Relaxed structures from a DFT study of an O vacancy near the interface of amorphous La2O3 on amorphous HfO2

They can include metastable forms and reference structures, such as a clean host or a free molecule. Learned potentials proposed many of the starting structures, and made any amorphous part.

A periodic cell (Hf80La72O267, charge +1, net moment 1 μB), relaxed in HSE06:
419
Lattice="11 11 0 -11 11 0 0 0 24.8596" pbc="T T T"
La -9.028 9.197 0.098
La 1.975 9.218 0.079
O 4.453 6.176 0.29
Hf -1.388 7.129 0.319
La 1.202 15.707 0.279
O 4.423 17.165 0.309
Hf -1.314 18.148 0.332
O -2.711 13.215 0.359
O 8.271 13.18 0.362
La 1.112 4.756 0.455
O 0.507 7.517 0.817
La 7.565 10.585 0.854
O -10.274 10.847 0.896
O 0.738 10.886 0.866
O 0.597 18.389 0.862
La -3.375 10.525 0.952
La -6.516 12.928 1.125
La 4.388 12.951 1.088
La -3.422 15.404 1.407
O -2.129 19.578 1.4
O 0.292 2.94 1.547
La -3.413 4.339 1.467
O -2.192 8.486 1.484
O 5.918 8.639 1.523
O 0.313 14.056 1.484
O -1.447 5.562 1.62
O -5.104 8.578 1.591
O -1.515 16.681 1.717
O 2.882 8.537 2.04
O -8.12 8.63 2.061
O -4.913 11.575 2.345
O 6.016 11.621 2.258
O 3.811 14.753 2.4
O -6.695 14.696 2.526
La 4.014 5.968 2.725
O 1.536 5.609 2.886
La 4.046 16.953 2.87
La -10.153 11.76 2.998
La 0.77 11.761 2.971
O -4.595 16.846 2.966
O -4.608 5.694 3.065
O 3.254 11.784 3.144
La 0.797 7.854 3.211
La 4.577 9.779 3.171
O -7.674 11.843 3.216
La -6.414 9.749 3.251
La 0.841 18.948 3.324
La 7.774 7.774 3.35
O -1.545 11.209 3.392
O -2.841 3.45 3.54
La -3.3 7.664 3.451
O 9.591 11.226 3.527
O -2.898 14.535 3.497
La -0.408 4.142 3.621
La -0.351 15.271 3.65
O 1.591 16.836 3.693
La 7.583 12.192 4.024
La -3.395 12.322 4.059
O -1.205 7.751 4.426
O 1.065 9.92 4.384
O -1.225 18.865 4.449
O 1.092 2.587 4.531
O 6.677 9.473 4.468
O -9.847 9.974 4.501
O 1.003 13.56 4.501
La 3.494 13.716 4.537
O -4.399 9.316 4.555
La -7.466 13.772 4.58
O 4.148 5.105 4.975
O -7.107 8.097 4.959
O 3.942 8.331 5.026
La -4.474 15.667 5.001
O 4.282 15.902 5.046
La -4.408 4.491 5.261
O 5.805 13.249 5.279
O -5.144 13.444 5.52
La -1.104 10.008 5.625
La 9.905 10.062 5.688
O -3.668 17.674 5.727
O -3.636 6.607 5.829
O -0.927 15.341 5.824
O -0.84 4.329 5.851
La 2.681 10.367 6.147
La -8.333 10.454 6.244
O -2.484 11.842 6.19
O 8.436 11.842 6.207
La 2.601 17.356 6.346
O 0.782 7.489 6.505
La -5.321 8.166 6.527
La 5.826 8.374 6.465
La 2.808 6.431 6.551
La -1.324 6.487 6.604
La -1.419 17.508 6.614
O 0.653 18.542 6.566
O -8.125 12.875 6.734
O 2.838 12.875 6.707
La 0.583 2.638 6.906
La 0.52 13.571 6.866
O -5.892 10.396 7.127
O 5.07 10.488 7.117
O 0.62 10.735 7.083
O -10.404 10.822 7.186
La 6.579 12.255 7.426
La -4.369 12.116 7.451
O -1.777 8.755 7.626
O 1.682 15.451 7.644
O -1.926 19.777 7.637
O 1.792 4.508 7.692
O 3.105 8.617 7.811
O -7.969 8.666 7.79
O 4.267 16.786 7.912
O 4.509 5.63 8.028
O 6.483 14.536 7.979
La 3.886 14.457 8.247
La -7.064 14.361 8.348
La 0.666 8.813 8.5
La 0.633 19.799 8.534
O -1.324 5.927 8.914
O -4.529 13.991 8.876
O -1.425 16.873 8.884
O -5.057 8.059 9.079
O 5.922 8.17 9.069
O 0.545 2.37 9.335
La 4.365 9.951 9.34
O 0.481 13.229 9.271
La -6.683 9.846 9.357
O -3.528 11.106 9.518
O 7.44 11.275 9.525
La -3.256 4.809 9.576
La -2.901 8.874 9.634
O -6.721 12.19 9.604
O 4.46 12.353 9.572
La 8.044 8.975 9.67
La -3.223 15.734 9.794
La 0.631 4.902 9.909
La 0.544 15.852 9.878
La 4.039 6.603 10.019
O 1.769 7.055 9.993
O -8.935 10.23 10.021
O 2.117 10.274 9.985
La 3.954 17.543 10.001
O 1.691 18.046 10.013
La 9.702 12.008 10.198
O -0.726 9.63 10.341
La -1.299 11.965 10.252
O 3.036 4.076 10.404
O 2.871 14.992 10.368
O -0.776 20.61 10.377
O -1.866 3.359 10.562
La 2.151 12.402 10.667
O -1.557 14.521 10.661
La -8.895 12.331 10.756
La -4.948 12.694 11.124
O 5.907 15.11 11.127
La 6.113 12.8 11.295
O -7.084 8.532 11.547
O 3.95 8.574 11.565
O -4.897 14.899 11.617
O -3.155 5.988 11.736
La 1.356 8.826 11.74
O -3.174 17.024 11.781
La 1.326 19.795 11.755
O 8.332 12.208 12.133
O -2.711 12.374 12.148
O 0.05 1.331 12.219
O 0.094 12.268 12.221
O -3.273 9.629 12.318
O 7.644 9.576 12.328
O 0.992 4.651 12.389
O 4.558 5.914 12.379
O -0.201 7.121 12.359
O -7.18 12.641 12.379
O 3.831 12.655 12.37
O 0.939 15.648 12.448
O 4.417 16.882 12.355
O -0.206 18.104 12.391
La 3.262 3.928 12.748
Hf -4.62 5.167 12.82
La 3.143 14.916 12.782
La -1.391 3.234 12.878
La -1.181 14.223 12.919
Hf -4.536 16.257 13.037
La -2.321 7.72 13.106
La -2.296 18.749 13.1
O -8.98 10.715 13.198
O 2.046 10.69 13.234
Hf -6.758 7.699 13.329
Hf 4.262 7.729 13.341
O 7.206 14.336 13.357
O 2.266 7.445 13.536
Hf 8.021 11.008 13.629
Hf -2.947 11.079 13.611
O -4.969 11.848 13.618
O 6.013 11.797 13.597
O 2.236 18.481 13.587
O -4.76 7.212 13.669
O 6.271 7.3 13.746
Hf 0.758 6.146 13.776
Hf 0.743 17.177 13.841
Hf -7.166 11.381 14.007
Hf 3.87 11.386 14.005
Hf 0.389 0.561 14.118
O -1.129 9.891 14.146
O 9.856 9.889 14.111
Hf 0.427 11.519 14.166
O 4.399 9.45 14.437
O -6.597 9.453 14.405
O -1.432 1.512 14.547
O -1.419 12.487 14.545
O -5.667 15.293 14.532
O 5.222 15.393 14.482
O 1.327 2.241 14.629
O 1.26 13.297 14.602
O -0.392 4.566 14.701
O -0.414 15.592 14.744
O -3.09 5.856 14.839
O -3.13 16.807 14.798
O 2.434 4.994 14.86
O 2.38 16.019 14.888
O -0.675 7.242 15.021
Hf 6.276 13.489 14.956
O -0.708 18.259 15.049
O -6.841 12.989 15.108
O 4.172 13.016 15.068
Hf -4.767 13.387 15.068
O 4.479 7.035 15.488
O -6.546 7.063 15.469
O -3.349 8.936 15.468
O 7.655 9.018 15.455
Hf -4.447 7.117 15.744
O -3.498 11.74 15.681
O 7.472 11.798 15.669
Hf 6.586 7.166 15.803
Hf 1.141 3.692 15.947
O -8.293 10.853 15.905
O 2.694 10.885 15.902
Hf 1.114 14.708 15.981
O -2.943 3.32 16.063
Hf 4.128 4.891 16.131
Hf -1.578 5.471 16.14
Hf -1.283 8.921 16.077
O -2.977 14.293 16.056
Hf 4.117 15.89 16.122
Hf -1.614 16.486 16.146
Hf -1.286 19.984 16.066
O -0.019 11.024 16.215
O 10.971 10.978 16.178
Hf -7.059 9.102 16.405
Hf 3.941 9.114 16.423
O -5.875 11.022 16.486
O 5.102 11.034 16.471
Hf -1.72 12.43 16.682
Hf 9.27 12.471 16.668
O 2.907 3.432 16.886
O 0.428 5.648 16.875
O -5.557 13.986 16.932
O 5.445 14.04 16.869
O 2.897 14.429 16.871
O 0.381 16.666 16.898
Hf -4.172 10.233 17.047
Hf 6.824 10.299 17.04
O -2.388 18.203 17.023
O -2.269 7.2 17.067
O -0.304 2.9 17.154
O -5.073 5.58 17.2
O -5.26 8.442 17.217
O 2.231 8.375 17.192
O 5.754 8.484 17.217
Hf -7.25 12.512 17.204
Hf 3.761 12.536 17.174
O -0.321 13.893 17.169
O -5.065 16.565 17.224
O 2.227 19.374 17.195
O -2.178 10.432 17.445
O 8.824 10.462 17.435
O 3.354 6.024 17.64
Hf -9.56 10.335 17.559
Hf 1.444 10.345 17.571
O 3.342 17.038 17.634
O -0.151 8.948 17.748
O -0.166 19.936 17.745
Hf -3.882 14.669 17.879
Hf 7.111 14.68 17.86
O -2.239 4.894 18.031
O -9.166 12.367 18.044
O -2.24 15.902 18.034
O 1.849 12.377 18.055
O -3.085 12.826 18.215
O 7.895 12.831 18.201
Hf 1.434 6.58 18.31
O -7.515 10.325 18.261
O 3.487 10.322 18.255
Hf 1.429 17.595 18.311
O 1.421 4.514 19.021
Hf 4.826 6.231 18.992
Hf -6.167 6.259 18.966
O -4.76 10.302 18.991
O 6.242 10.327 18.985
O 1.42 15.511 19.006
O -0.891 1.058 19.13
O -0.885 12.043 19.134
O 4.615 12.695 19.137
Hf 0.571 2.637 19.176
Hf -2.11 6.518 19.196
O -2.527 8.499 19.245
O 8.47 8.504 19.22
O -6.402 12.677 19.166
Hf 0.567 13.628 19.171
Hf -2.123 17.523 19.206
Hf -1.15 10.002 19.341
Hf 9.845 10.017 19.331
O -4.157 6.518 19.626
O -0.141 6.95 19.645
O -10.079 10.309 19.57
O 0.927 10.304 19.578
O -0.152 17.951 19.647
O -4.159 17.508 19.652
O 4.45 15.565 19.837
O 4.434 4.541 19.863
Hf 4.464 10.799 19.94
O -3.981 14.409 19.874
O 7.031 14.432 19.861
Hf -6.534 10.784 19.958
O 2.727 6.633 20.082
O -6.219 7.934 20.1
O 4.782 7.94 20.076
Hf 6.678 8.633 20.149
O 2.71 17.643 20.085
Hf -4.319 8.621 20.164
O -1.056 3.305 20.319
O -1.067 14.297 20.309
Hf -2.563 12.849 20.358
Hf 8.442 12.868 20.353
Hf 2.427 4.671 20.845
O -2.523 10.751 20.796
O 8.479 10.754 20.784
O 1.717 13.62 20.843
Hf -5.752 13.834 20.815
Hf 5.262 13.852 20.786
Hf 2.432 15.68 20.825
O 1.71 2.616 20.856
O -7.851 9.641 21.148
O 3.151 9.653 21.147
O -0.654 20.12 21.24
O -1.936 5.872 21.292
O -0.659 9.119 21.259
O -1.937 16.866 21.278
O -5.263 9.956 21.419
O 5.727 9.96 21.393
O 0.642 5.215 21.515
Hf 1.224 9.946 21.484
Hf -9.772 9.952 21.481
O 0.642 16.212 21.506
O 4.12 12.065 21.646
O 6.707 12.69 21.634
O -6.875 12.051 21.673
O -4.293 12.676 21.653
Hf 3.613 7.654 21.84
O -3.448 7.948 21.816
O 7.574 7.955 21.793
Hf -0.186 7.025 21.948
Hf -7.39 7.65 21.855
Hf -0.178 18.027 21.93
O 3.733 14.508 22.026
O -7.289 14.486 22.068
Hf -0.873 4.037 22.291
Hf -0.895 15.042 22.262
O -4.907 15.25 22.293
O 6.121 15.243 22.308
O -1.915 2.203 22.407
O 1.54 8.128 22.436
O -1.903 13.193 22.411
O 1.538 19.126 22.426
Hf -3.643 5.948 22.505
Hf 8.585 9.572 22.53
Hf -3.66 16.946 22.477
O 3.007 5.85 22.571
Hf -2.448 9.578 22.555
O 2.989 16.845 22.588
O -5.624 6.684 22.707
O 5.382 6.711 22.68
O -9.893 11.431 22.715
O 1.096 11.445 22.693
Hf 2.479 13.023 22.814
Hf -8.534 13.031 22.876
Hf -5.993 10.726 23.139
Hf 4.996 10.728 23.108
O 0.639 3.116 23.393
O -2.601 4.401 23.422
O -1.328 8.077 23.359
O 0.642 14.134 23.36
O -2.617 15.398 23.391
O -1.272 19.098 23.362
Hf -3.735 13.568 23.491
Hf 7.265 13.581 23.48
Hf 4.484 4.764 23.63
O 4.114 8.838 23.639
Hf 4.511 15.778 23.621
O -0.388 5.762 23.668
O -6.889 8.832 23.653
O -0.399 16.752 23.658
O 6.703 9.458 23.802
O -4.297 9.438 23.855
O -1.916 10.731 23.996
O 9.077 10.754 23.955
O -7.613 11.604 24.148
O 3.374 11.591 24.119
O -4.918 11.976 24.234
O 6.056 11.997 24.192
O 3.073 14.401 24.375
O -3.572 17.635 24.423
O 3.066 3.441 24.466
O -3.588 6.625 24.457
La -0.518 1.433 24.6
Hf 5.703 7.766 24.615
La -0.531 12.457 24.575
Hf -5.32 7.751 24.662
O -5.13 14.626 24.737
O 5.86 14.636 24.772

A periodic cell (Hf80La72O267), relaxed in HSE06:
419
Lattice="11 11 0 -11 11 0 0 0 24.8596" pbc="T T T"
La -9.026 9.189 0.1
La 1.988 9.231 0.083
O 4.453 6.172 0.285
Hf -1.384 7.136 0.318
O -2.713 13.196 0.349
La 1.224 15.704 0.26
O 4.424 17.159 0.31
Hf -1.298 18.146 0.333
La 1.118 4.758 0.448
O 8.276 13.181 0.365
O 0.506 7.544 0.816
La -3.38 10.522 0.937
La 7.566 10.585 0.857
O -10.275 10.837 0.898
O 0.754 10.905 0.868
O 0.615 18.363 0.871
La -6.516 12.922 1.124
La 4.393 12.946 1.091
La -3.399 15.382 1.391
O -2.104 19.595 1.384
O 0.295 2.936 1.541
La -3.406 4.346 1.463
O -2.2 8.487 1.483
O 5.933 8.62 1.528
O 0.298 14.088 1.478
O -1.437 5.566 1.613
O -5.108 8.573 1.594
O -1.551 16.729 1.761
O 2.898 8.538 2.046
O -8.111 8.626 2.059
O -4.91 11.566 2.337
O 6.025 11.625 2.26
O 3.796 14.76 2.394
O -6.697 14.684 2.529
La 4.022 5.953 2.713
O 1.543 5.602 2.847
O -4.592 16.812 2.929
La 4.058 16.952 2.874
La -10.142 11.758 3.001
La 0.79 11.755 2.982
O -4.601 5.698 3.067
O 3.275 11.781 3.145
La 0.809 7.851 3.211
La 4.604 9.765 3.184
O -7.669 11.844 3.206
La -6.413 9.75 3.257
La -3.194 18.729 3.302
La 0.857 18.955 3.337
O -1.518 11.197 3.398
O -2.831 3.454 3.531
La -3.294 7.67 3.465
O -2.876 14.509 3.484
La -0.402 4.143 3.609
O 9.621 11.231 3.564
La -0.349 15.279 3.663
O 1.602 16.85 3.765
La 7.599 12.194 4.027
La -3.382 12.296 4.057
O -1.189 7.753 4.426
O 6.782 9.499 4.43
O 1.098 9.909 4.376
O -1.21 18.852 4.438
O 1.098 2.592 4.522
O -9.828 9.974 4.503
O 1.012 13.57 4.497
La 3.513 13.716 4.537
O -4.412 9.312 4.556
La -7.466 13.767 4.587
O 4.148 5.101 4.971
O -7.128 8.105 4.976
La -4.478 15.634 4.968
O 4.296 15.906 5.042
O 4.039 8.377 5.062
La -4.391 4.492 5.271
O 5.82 13.247 5.271
O -5.142 13.409 5.486
La -1.067 10.011 5.63
La 9.884 10.057 5.689
O -3.647 17.621 5.65
O -0.845 4.329 5.837
O -3.626 6.609 5.835
O -0.929 15.357 5.841
La 2.749 10.353 6.151
O -2.461 11.836 6.185
O 8.465 11.885 6.215
La -8.332 10.445 6.262
La 2.581 17.339 6.331
O 0.828 7.467 6.501
La -5.339 8.15 6.548
La 6.092 8.459 6.474
La -1.293 6.49 6.604
La 2.899 6.486 6.576
La -1.441 17.52 6.605
O 0.62 18.586 6.594
O -8.127 12.856 6.739
O 2.862 12.903 6.706
La 0.578 2.656 6.897
La 0.543 13.56 6.868
O -5.89 10.382 7.144
O 5.113 10.491 7.149
O 0.658 10.743 7.072
O -10.414 10.77 7.2
O 8.553 8.781 7.404
La 6.601 12.266 7.44
La -4.354 12.117 7.452
O -1.73 8.754 7.618
O 1.67 15.472 7.646
O 1.809 4.5 7.682
O -7.932 8.642 7.831
O 3.077 8.678 7.819
O 4.26 16.791 7.892
O 6.473 14.551 7.968
O 4.515 5.603 8.078
La 3.889 14.457 8.265
La -7.069 14.361 8.358
La 0.692 8.825 8.497
La 0.745 19.768 8.576
O -4.449 14.016 8.798
O -1.327 5.909 8.906
O -1.447 17.061 8.924
O -5.041 8.042 9.088
O 5.913 8.11 9.191
O 0.5 2.359 9.305
O 0.522 13.238 9.251
La -6.617 9.873 9.393
La 4.374 9.929 9.357
O -3.527 11.085 9.49
O 7.425 11.268 9.531
La -3.264 4.815 9.579
La -2.871 8.89 9.63
La 8.038 8.969 9.644
O -6.668 12.216 9.606
O 4.461 12.351 9.583
La -3.232 15.778 9.747
La 0.646 4.901 9.898
La 0.554 15.858 9.884
O 1.799 7.028 9.995
O -8.879 10.226 10.03
O 2.136 10.269 10.006
La 3.977 17.557 9.991
O 1.715 18.034 10.036
La 4.083 6.551 10.102
La -1.3 12.003 10.213
La 9.695 12.004 10.18
O -0.776 20.634 10.24
O -0.711 9.647 10.329
O 2.918 3.927 10.42
O 2.856 15.004 10.365
O -1.586 14.494 10.544
O -1.924 3.33 10.569
La -8.891 12.359 10.717
La 2.145 12.389 10.687
O 5.892 15.108 11.12
La -4.957 12.823 11.167
La 6.118 12.794 11.304
O -5.092 15.129 11.311
O -7.073 8.532 11.56
O 3.936 8.539 11.596
La 1.364 8.812 11.74
O -3.149 5.953 11.757
La 1.352 19.815 11.79
O -2.929 16.637 12.018
O 8.335 12.158 12.136
O -2.728 12.356 12.088
O 0.062 1.319 12.206
O 0.06 12.328 12.182
O 7.671 9.491 12.329
O -3.297 9.603 12.288
O 0.935 4.667 12.403
O 4.381 5.867 12.443
O -0.217 7.14 12.363
O -7.191 12.629 12.368
O 3.833 12.661 12.378
O 0.917 15.682 12.416
O 4.413 16.874 12.355
O -0.199 18.162 12.402
La 3.142 3.885 12.81
Hf -4.633 5.145 12.825
La 3.121 14.917 12.767
La -1.403 3.221 12.876
La -1.421 14.341 12.868
Hf -4.609 16.103 12.978
La -2.343 7.712 13.103
La -2.325 18.635 13.14
O -8.979 10.702 13.223
O 2.017 10.711 13.209
Hf -6.754 7.685 13.336
O 7.19 14.305 13.346
Hf 4.229 7.682 13.376
O 2.215 7.491 13.593
Hf 8.02 10.947 13.616
Hf -2.974 11.071 13.56
O -4.988 11.808 13.585
O 6.009 11.757 13.587
O 2.241 18.473 13.587
O -4.762 7.195 13.672
O 6.248 7.186 13.7
Hf 0.727 6.172 13.796
Hf 0.742 17.169 13.825
Hf -7.141 11.373 13.998
Hf 3.844 11.366 13.998
Hf 0.39 0.566 14.121
O -1.172 9.916 14.117
O 9.853 9.874 14.129
Hf 0.374 11.584 14.081
O -6.602 9.435 14.415
O 4.398 9.441 14.443
O -1.432 1.507 14.541
O -1.446 12.547 14.493
O 5.21 15.361 14.478
O 1.31 2.273 14.597
O 1.325 13.269 14.596
O -5.749 15.347 14.554
O -0.425 4.576 14.709
O -0.417 15.577 14.732
O -3.108 5.838 14.848
O 2.388 5.008 14.891
O 2.378 16.009 14.873
O -3.124 16.822 14.915
O -0.701 7.258 15.023
Hf -4.752 13.441 14.968
Hf 6.276 13.447 14.954
O -0.698 18.243 15.049
O -6.842 12.994 15.079
O 4.189 12.973 15.082
O -6.546 7.045 15.473
O 4.458 7.053 15.504
O -3.359 8.931 15.461
O 7.653 8.951 15.467
O -3.508 11.724 15.632
O 7.476 11.748 15.66
Hf -4.451 7.111 15.753
Hf 6.54 7.121 15.784
Hf 1.104 3.701 15.947
O -8.292 10.863 15.911
O 2.713 10.867 15.913
O -2.999 14.256 16.04
Hf 1.115 14.684 15.953
O -2.959 3.279 16.057
Hf -1.593 5.492 16.145
Hf -1.293 8.964 16.052
Hf 4.115 15.879 16.118
Hf -1.28 19.959 16.078
Hf 4.109 4.856 16.168
O -0.038 11.028 16.166
O 10.976 11 16.185
Hf -1.578 16.494 16.172
Hf -7.061 9.099 16.41
Hf 3.942 9.106 16.434
O -5.886 11.014 16.48
O 5.116 11.012 16.511
Hf -1.748 12.444 16.622
Hf 9.265 12.449 16.655
O 2.865 3.408 16.883
O 0.407 5.656 16.888
O -5.6 14.04 16.911
O 5.442 14.022 16.87
O 2.895 14.42 16.861
O 0.422 16.654 16.893
Hf -4.176 10.241 17.024
Hf 6.829 10.254 17.047
O -2.289 7.21 17.07
O -2.272 18.22 17.092
O -0.314 2.883 17.163
O -5.075 5.566 17.201
O -5.261 8.441 17.217
O 2.222 8.374 17.203
O 5.752 8.453 17.238
Hf -7.244 12.517 17.183
Hf 3.762 12.521 17.173
O -0.331 13.889 17.153
O -5.077 16.574 17.237
O 2.225 19.368 17.194
O 8.827 10.447 17.44
O -2.184 10.45 17.433
Hf 1.431 10.352 17.544
Hf -9.555 10.343 17.563
O 3.346 17.03 17.638
O 3.346 6.028 17.657
O -0.166 8.966 17.726
O -0.152 19.952 17.754
Hf -3.901 14.651 17.852
Hf 7.11 14.658 17.852
O -2.252 4.892 18.023
O 1.835 12.376 18.042
O -2.266 15.893 18.03
O -9.155 12.359 18.064
O -3.081 12.818 18.198
O 7.908 12.819 18.208
Hf 1.431 6.59 18.313
O -7.513 10.308 18.265
O 3.473 10.322 18.269
Hf 1.439 17.593 18.31
O 1.418 4.515 19.024
Hf 4.832 6.239 18.994
Hf -6.162 6.251 18.967
O -4.763 10.305 18.978
O 6.247 10.312 18.995
O 1.421 15.508 19.016
O 4.614 12.688 19.143
O -0.881 1.052 19.155
Hf 0.575 2.632 19.176
Hf -2.115 6.52 19.187
O -2.525 8.501 19.242
O -0.879 12.043 19.182
O -6.396 12.678 19.152
Hf 0.561 13.628 19.165
Hf -2.119 17.526 19.193
O 8.473 8.508 19.253
Hf -1.151 10.004 19.334
Hf 9.855 10.014 19.338
O -4.154 6.521 19.621
O -0.147 6.961 19.645
O -10.067 10.304 19.58
O 0.928 10.285 19.563
O -4.154 17.511 19.67
O -0.148 17.946 19.651
O 4.453 15.561 19.841
O 4.43 4.55 19.867
Hf -6.532 10.787 19.949
Hf 4.466 10.791 19.94
O -3.991 14.4 19.853
O 7.029 14.424 19.857
O 2.714 6.642 20.094
O -6.216 7.928 20.101
O 4.779 7.94 20.086
O 2.715 17.637 20.092
Hf -4.319 8.629 20.153
Hf 6.68 8.627 20.168
O -1.055 3.307 20.321
Hf -2.564 12.85 20.344
O -1.073 14.312 20.303
Hf 8.448 12.865 20.354
Hf 2.424 4.675 20.844
O -2.541 10.744 20.787
O 8.486 10.757 20.798
O 1.715 13.613 20.839
Hf -5.754 13.835 20.803
Hf 5.265 13.846 20.785
Hf 2.433 15.673 20.825
O 1.711 2.62 20.86
O -7.84 9.642 21.16
O 3.152 9.653 21.156
O -0.647 20.118 21.245
O -1.938 5.871 21.29
O -0.664 9.128 21.26
O -1.929 16.865 21.292
O -5.261 9.96 21.412
O 5.729 9.957 21.403
O 0.638 5.219 21.514
Hf -9.763 9.95 21.486
Hf 1.222 9.947 21.474
O 0.648 16.209 21.518
O -4.296 12.677 21.644
O 6.71 12.689 21.639
O -6.879 12.054 21.666
O 4.122 12.06 21.651
Hf 3.606 7.652 21.843
O -3.456 7.95 21.809
O 7.579 7.955 21.816
Hf -0.19 7.029 21.944
Hf -7.389 7.643 21.853
Hf -0.177 18.024 21.928
O 3.735 14.502 22.025
O -7.286 14.489 22.065
Hf -0.873 4.04 22.291
Hf -0.897 15.039 22.258
O -4.9 15.243 22.288
O 6.126 15.242 22.309
O -1.912 2.206 22.412
O 1.534 8.134 22.438
O -1.905 13.19 22.402
O 1.544 19.12 22.427
Hf -3.641 5.952 22.506
Hf -2.453 9.579 22.544
Hf 8.596 9.573 22.533
Hf -3.656 16.941 22.477
O 3.002 5.849 22.579
O 2.991 16.838 22.596
O -5.624 6.679 22.708
O 5.383 6.703 22.68
O -9.893 11.432 22.715
O 1.099 11.44 22.691
Hf 2.483 13.013 22.81
Hf -8.533 13.034 22.871
Hf -6.001 10.72 23.131
Hf 5 10.724 23.114
O 0.641 3.118 23.391
O -2.598 4.404 23.425
O -1.343 8.068 23.35
O 0.645 14.129 23.356
O -2.616 15.39 23.399
O -1.25 19.108 23.371
Hf -3.739 13.562 23.477
Hf 7.27 13.58 23.483
Hf 4.488 4.76 23.625
O 4.117 8.833 23.645
Hf 4.518 15.774 23.617
O -0.384 5.767 23.668
O -6.89 8.826 23.656
O -0.402 16.748 23.668
O 6.701 9.459 23.813
O -4.302 9.436 23.852
O -1.907 10.722 23.99
O 9.072 10.763 23.956
O -7.616 11.6 24.144
O 3.376 11.583 24.125
O -4.922 11.971 24.222
O 6.057 11.998 24.196
O 3.081 14.388 24.371
O -3.564 17.634 24.421
O 3.069 3.437 24.463
O -3.59 6.624 24.459
La -0.511 1.432 24.599
Hf 5.709 7.76 24.615
La -0.53 12.458 24.574
Hf -5.323 7.748 24.666
O -5.127 14.622 24.733
O 5.864 14.635 24.776
